First-principles data

HSE03 gives Sb substituting for Bi in Sc4BiAs2 in P21/m (1 in 4) a density of states within about 0.4 eV of the Fermi level of 0.484 states/eV per atom.
r2SCAN+SOC predicts that the neutral Si vacancy (V(Si)) in N1 Si3 Ta5 in P6_3/mcm, #193 (calculated in a cell of 36 atoms) has a density of states within about 0.4 eV of the Fermi level of 0.400 states/eV per atom.
r2SCAN+rVV10 gives S1 Sb2 Sn2 Te4 in P-3m1, #164 a calculated widest gap near the Fermi level of 0.242 eV and a calculated gap between filled and empty levels of 0.242 eV.
GGA-PBEsol gives Ga substituting for Ge (Ga(Ge)) (site 1 of 2) in ordered Ge0.375Si0.625 in I-42m, #121 (sublattice concentration 1/12) a substitution energy of 0.48 eV.
SevenNet-l3i5 (machine-learned potential) predicts that P substituting for S (site 2 of 6) in Hf5S6Te4 in P3m1 (1 in 18) (remark: doubtful: it includes the strain energy of another functional's geometry) has a substitution energy of 1.98 eV.
GGA-PBEsol gives a Cu1 Mg1 Ni1 Sc1(110) slab in F-43m, #216 (t_film = 4.4 Å) a surface energy of 1.31 J/m2.
r²SCAN predicts that Ga substituting for Si (Ga(Si)) (site 1 of 4) in C6 Si4 Ta1 Ti1 in P3m1, #156 (sublattice concentration 1/16) has a density of states within about 0.4 eV of the Fermi level of 0.161 states/eV per atom.
r²SCAN gives a Co2 Se2 Tl1(101) slab in I4/mmm, #139 (t_film = 3.6 Å) (remark: doubtful) a spin polarisation near the Fermi level of 9.21 % and a largest spin moment on one atom of 2.115 μB.
GGA-PBEsol predicts that Ga substituting for Ge (Ga(Ge)) in Cl6 Ge1 Li2 Pb1 in R3, #146 (sublattice concentration 1/4) has a net spin moment of the cell of 1 μB and a largest spin moment on one atom of 0.359 μB.
HSEsol gives Cu substituting for Co (Cu(Co)) in Co1 Rh1 W2 in I4/mmm, #139 (sublattice concentration 1/8) a density of states within about 0.4 eV of the Fermi level of 0.376 states/eV per atom.
r²SCAN gives Ag2 Au1 S4 V1 in I-42m, #121 a density of states within about 0.2 eV of the Fermi level of 0.122 states/eV per atom.
HSE predicts that Ca1 O8 Sr1 Y4 in F-43m, #216 has a calculated band gap of 5.56 eV.